DFT results

According to r2SCAN+D3(BJ), ordered SiSbTe0.5Se2.5 in P1 has a volume of 27.4 Å3/atom.
According to r²SCAN, ordered Cs1.5Rb0.5PdH4 in P-4 has a volume of 23.7 Å3/atom.
According to PET-OMAD-S (machine-learned potential), SrMgZn2Ga in Imm2 has a volume of 21.3 Å3/atom.
According to PET-MAD-S 1.6 (machine-learned potential), Zr2Al in P-62m has a volume of 21.3 Å3/atom.
At the PBEsol level, YCoH6 in R-3m shows a volume of 7.0 Å3/atom.
According to MACE-MPA-0 (machine-learned potential), AgInGeSe4 in I-4 (ε_[001] = +0.5%, uniaxial) has a volume of 27.7 Å3/atom.
At the vdW-DF3-opt2 level, BaAg2GaS4 in I-42m shows a volume of 22.7 Å3/atom.
At the PBEsol level, Fe4PdPt3 in C222 shows a volume of 13.4 Å3/atom.
According to PBEsol+D3(BJ), GaPSe4 in P-42c (at 1 GPa) (remark: doubtful: it relaxed to a cell whose proportions differ from the given one's by over 8%) has a volume of 24.1 Å3/atom.
According to r2SCAN+D3(BJ), monoclinic SiAs in C2/m (at 6 GPa) has a volume of 19.7 Å3/atom.
According to SevenNet-l3i5 (machine-learned potential), Ti4CoIrAl4 in P-1 has a volume of 14.9 Å3/atom.
At the LDA level, CoSnSi in F-43m shows a volume of 15.4 Å3/atom.
At the vdW-DF-C09 level, Ca3SeSi3 in Cmmm shows a volume of 30.5 Å3/atom.
At the HSE06 level, AgNbSe3 in Cmcm shows a volume of 21.4 Å3/atom.
At the OFR2 level, Mo4RhPt3 in Amm2 shows a volume of 14.8 Å3/atom.
According to r²SCAN, In4Ga2P3As3 in P3m1 (external pressure of 4 GPa) has a volume of 23.9 Å3/atom.